Computed values

underdense amorphous InGaZnO4 of density 5.24 g/cm³, O atom (neighbours Ga at 1.82 Å (which has 4 O), Zn at 1.94 Å (3 O), Zn at 1.96 Å (4 O); 2.62 Å from the defect) at interstitial H (charge -1; as H on metal; nearest metals Zn at 1.7 Å, Zn at 1.8 Å, Zn at 2.9 Å, In at 3.0 Å and Ga at 3.6 Å)
functional: r²SCAN
remark: not checked against measurements; a learned potential made the glass; usually not the lowest form at this charge; includes a lasting rearrangement of the glass; without the cell's charged background, about 0.2 eV higher per unit of positive charge; with the core hole its sign may differ
O 1s binding energy shift in the initial-state approximation, relative to the O mean in the pristine film: -0.76 eV
initial-state ΔBE(O 1s) vs. the same atom without the defect: -0.74 eV

amorphous mixed oxide of indium, gallium and zinc in the atomic proportions 2:1:1, O atom (bonded to 3 In and 1 Zn; 3.87 Å from the defect) at an O vacancy (charge 0; the missing O was bonded to 2 In, 1 Ga and 1 Zn; nearest metals Zn at 1.4 Å, In at 2.3 Å, In at 2.4 Å, Ga at 2.4 Å and Zn at 3.5 Å)
functional: r²SCAN
remark: not checked against measurements; a learned potential made the glass; it may ionize in a larger cell; with the core hole its sign may differ
O 1s binding energy shift in the initial-state approximation, relative to the O mean in the pristine film: 0.19 eV
initial-state ΔBE(O 1s) vs. the same atom without the defect: -0.31 eV

amorphous In-Zn oxide (In:Zn = 1:1), O atom (bonded to 4 In; 3.31 Å from the defect) at interstitial H (charge -1; as a hydroxyl; nearest metals In at 2.3 Å, In at 2.7 Å, Zn at 2.8 Å, In at 2.8 Å and Zn at 3.0 Å)
functional: r²SCAN
remark: not checked against measurements; a learned potential made the glass; it may ionize in a larger cell; metals trap two of the electrons, and in HSE06 such forms are almost never as stable as charge +1; includes a lasting rearrangement of the glass; without the cell's charged background, about 0.2 eV higher per unit of positive charge; with the core hole its sign may differ
O 1s binding energy shift in the initial-state approximation, relative to the O mean in the pristine film: 0.48 eV
initial-state ΔBE(O 1s) vs. the same atom without the defect: -0.16 eV

amorphous mixed oxide of indium, gallium and zinc in the atomic proportions 1:3:6, O atom (neighbours Ga at 1.82 Å (which has 4 O), Ga at 1.88 Å (3 O), Zn at 1.94 Å (4 O); 2.79 Å from the defect) at an O vacancy holding one H (charge +1; as H on metal; the missing O was bonded to 2 Ga and 2 Zn; nearest metals Ga at 1.8 Å, Ga at 2.3 Å, Zn at 2.3 Å, Zn at 2.5 Å and Zn at 3.2 Å)
functional: r²SCAN
remark: not checked against measurements; a learned potential made the glass; without the cell's charged background, about 0.2 eV higher per unit of positive charge; with the core hole its sign may differ
O 1s binding energy shift in the initial-state approximation, relative to the O mean in the pristine film: 0.28 eV
initial-state ΔBE(O 1s) vs. the same atom without the defect: -0.76 eV

a-In2O3, O atom (neighbours In at 2.05 Å (which has 4 O), In at 2.12 Å (6 O), In at 2.20 Å (5 O); 2.12 Å from the defect) at an O vacancy (charge +2; the missing O was bonded to 4 In; nearest metals In at 2.2 Å, In at 2.5 Å, In at 2.9 Å, In at 3.0 Å and In at 3.6 Å)
functional: r²SCAN
remark: not checked against measurements; a learned potential made the glass; without the cell's charged background, about 0.2 eV higher per unit of positive charge; with the core hole its sign may differ
O 1s binding energy shift in the initial-state approximation, relative to the O mean in the pristine film: 0.70 eV
initial-state ΔBE(O 1s) vs. the same atom without the defect: 0.79 eV

amorphous In-Ga-Zn oxide (In:Ga:Zn = 5:1:6), O atom (bonded to 4 Zn; 2.90 Å from the defect) at an O vacancy holding one H (charge -1; as H on metal; the missing O was bonded to 2 In and 2 Zn; nearest metals Zn at 1.8 Å, In at 2.0 Å, Zn at 2.3 Å, In at 2.7 Å and In at 3.7 Å)
functional: r²SCAN
remark: not checked against measurements; a learned potential made the glass; it may ionize in a larger cell; metals trap two of the electrons, and in HSE06 such forms are almost never as stable as charge +1; without the cell's charged background, about 0.2 eV higher per unit of positive charge; with the core hole its sign may differ
O 1s binding energy shift in the initial-state approximation, relative to the O mean in the pristine film: 0.03 eV
initial-state ΔBE(O 1s) vs. the same atom without the defect: -0.06 eV

amorphous In-Ga oxide (In:Ga = 3:1), O atom (bonded to 2 In and 1 Ga; 3.11 Å from the defect) at interstitial H (charge -1; as a hydroxyl; nearest metals Ga at 2.5 Å, In at 2.6 Å, In at 2.9 Å, Ga at 3.0 Å and In at 3.1 Å)
functional: r²SCAN
remark: not checked against measurements; a learned potential made the glass; metals trap two of the electrons, and in HSE06 such forms are almost never as stable as charge +1; without the cell's charged background, about 0.2 eV higher per unit of positive charge; with the core hole its sign may differ
O 1s binding energy shift in the initial-state approximation, relative to the O mean in the pristine film: -0.30 eV
initial-state ΔBE(O 1s) vs. the same atom without the defect: -0.19 eV

amorphous mixed oxide of indium, gallium and zinc in the atomic proportions 4:1:1, O atom (neighbours In at 2.11 Å (which has 5 O), In at 2.12 Å (5 O), In at 2.13 Å (6 O), Zn at 2.15 Å (4 O); 2.58 Å from the defect) at an O vacancy holding one H (charge +1; as H on metal; the missing O was bonded to 3 In and 1 Zn; nearest metals Zn at 1.9 Å, In at 2.1 Å, In at 2.2 Å, In at 2.4 Å and In at 3.6 Å)
functional: r²SCAN
remark: not checked against measurements; a learned potential made the glass; without the cell's charged background, about 0.2 eV higher per unit of positive charge; with the core hole its sign may differ
O 1s binding energy shift in the initial-state approximation, relative to the O mean in the pristine film: 0.61 eV
initial-state ΔBE(O 1s) vs. the same atom without the defect: 0.43 eV